film of ZrO2 on SiO2-covered Si(001), O atom (bonded to 2 Si at 1.64 Å with an angle of 149°; 1.6 Å from the defect's centre; at the Si/SiO2 interface at the channel's lower face) at a Si dangling bond (backed by two Si and one O) (charge 0; spin moment 1 μB; 0.5 Å into the Si from the Si/SiO2 interface at the channel's lower face) in a stack / r2SCAN ΔSCF on HSE06 geometries (remark: atoms' shifts narrowly missed their lab check; one small model of the interface; the mean of any spin-split line) / O 1s chemical shift relative to the same atom in the absence of the defect: -0.08 eV
4H-carborundum, complex formed by titanium on the silicon site and beryllium on the silicon site, 4H polytype, charge -1, spin 1/2, on the hexagonal site of Si and the quasi-cubic site of Si, about C1 symmetry, nucleus: Si with 4 C at 1.86 to 1.90 Å, 1.86 Å from the atom with the most spin, the highest in isotropic coupling's size of 3 such / PBEsol on HSE06 geometries (remark: the isotropic part lacks core polarization) / Fermi-contact hyperfine coupling a for silicon-29: 17.4 MHz / anisotropic ²⁹Si hyperfine constant b (A∥ = a + 2b): -0.81 MHz
Ga-vacancy defect near the interface of a pseudomorphically strained Al0.5Ga0.5N epilayer on GaN(0001), 1.0 Å into the Al0.5Ga0.5N from interface 2, the N face, (000-1), of GaN against Al0.5Ga0.5N, at a site bonded to 4 N / TASK (remark: one site in one model; one charge is only metastable; the defect moves or rebonds away from this site; a broken-symmetry spin state; the same calculation in HSE06 missed its lab check) / ε(+2/+1) − E_VBM, GaN: -0.68 eV
initially bare α-Al2O3(1-102), after replacing 0.8 O per nm² by S, 1.22 nm² cell / r2SCAN+rVV10 / number of cleaved back bonds in the supercell: 0
beta-gallium sesquioxide, chromium on the gallium site, charge +3, on the Ga site with 4 O at 1.84 to 1.87 Å, atom: Ga with 4 O at 1.81 to 1.98 Å, 3.1 Å from the defect / r2SCAN ΔSCF (remark: such values missed their lab check, which had only other elements) / Ga 2p XPS chemical shift vs. the equivalent site in the defect-free crystal: 1.35 eV / Ga 2p BE shift referenced to the mean over Ga sites in the pristine host: 1.40 eV / Ga 2p initial-state CLS vs. the equivalent site in defect-free bulk: 1.45 eV / ΔEB(Ga 2p) due to final-state effects (vs. the same site in the pristine host): -0.10 eV
boron adatom on a free-standing trigonal-prismatic (2H) MoSe2 monolayer / rev-vdW-DF2 (remark: the same atoms are lower as another defect; not checked against measurements) / binding energy of the free neutral atom to the sheet (positive if bound): 2.59 eV
a-In–Ga–Zn–O with cation ratio In:Ga:Zn = 5:1:3, Zn atom (bonded to 5 O at 2.00 to 2.48 Å), defect-free, quenched sample 6 / r2SCAN with semicore states (remark: such values missed their lab check; a learned potential made the glass) / C_Q(⁶⁷Zn): 10.6 MHz
diffusion of the pair of substitutional S and a vacancy on Si sites along the (112)[1-10] symmetric tilt grain boundary in C11b MoSi2 / r2SCAN (remark: not checked against measurements) / energy barrier to migration along [1-10]: 2.22 eV / energy barrier to migration along [11-1]: 3.08 eV / lowest-direction migration energy relative to bulk: 1.07 eV / migration barrier in the easiest direction minus the bulk's, plus the segregation energy: -1.05 eV
(10-10)-oriented β-Si3N4 with surface concentrations of 4.5 × 10¹⁴ NH2/cm² and 4.5 × 10¹⁴ NH/cm², C atom (bonded to 3 H and Ga; C-Ga 1.99 Å) of intact adsorbed GaMe3, coverage 0.76 per nm² / r2SCAN on r2SCAN+rVV10 geometries / Bader charge on C in the ground state: -0.40 e / atoms-in-molecules (AIM) charge on C with the core vacancy present and its charge counted: -1.22 e / adsorbate Bader electron gain in the core-hole state (overstates charge transfer): 0.09
adsorbate-free Ru(0001), C atom (bonded to H, 2 C and Hf; one of 5 alike) of intact adsorbed HfCp2Cl2, coverage 0.99 per nm² / r2SCAN+rVV10 (remark: partly dissociated, with a bond stretched by over 18%) / C-H bond distance: 1.08 Å / length of the C–C bond: 1.41 Å / C-Hf bond distance: 2.55 Å / vertical position with respect to the top non-H surface atom prior to adsorption: 3.2 Å
aqueous Si(OSiH3)(OH)2-OSiH3 + H3PO4 reaction (Si–O cleavage, SiO2 cluster model), 2 further explicit waters, etchant at 1 mol/L, associative path / PBE0-D3(BJ)/SMD//B3LYP-D4 (remark: this method missed its lab check; the change with temperature is unreliable) / log10(k_Eyring/s⁻¹) per bond at 80 °C with 1 mol/L etchant: 1.6 / log10(k_Eyring/s⁻¹) per bond at 160 °C with 1 mol/L etchant: 1.7
gaseous Al(vinyl)Cl2, name: dichloro(vinyl)aluminium / binary-encounter-Bethe (BEB) theory on G0W0 levels//ωB97X-D3(BJ) (remark: not checked against measurements) / 100 eV total electron ionisation (EI) cross-section: 13.8 Å² / 200 eV total electron ionisation (EI) cross-section: 10.6 Å² / 500 eV total electron ionisation (EI) cross-section: 6.04 Å² / 1000 eV total electron ionisation (EI) cross-section: 3.61 Å²